hydroxylated monoclinic HfO2(-111) slab carrying 2.3 terminal OH groups, 2.3 bridging OH groups and 2.3 H2O molecules per square nanometer of surface, surface Hf atom (bonded to 7 O, and to F of the adsorbate; 2.4 Å below the adsorbate-free surface's top heavy atom) beside intact adsorbed MoF6, surface concentration Γ = 0.76 nm⁻² by r2SCAN ΔSCF on r2SCAN+rVV10 geometries (remark: its lab check passed, but had no case like this; a bond of the surface opens; less sure for a transition metal in a compound) → binding energy offset of the hafnium 4f7/2 photoemission peak from the substrate's own peak 0.52 eV, initial-state Hf 4f7/2 chemical shift referenced to the substrate signal 0.44 eV, ΔBE_final(Hf 4f7/2) vs. substrate peak 0.08 eV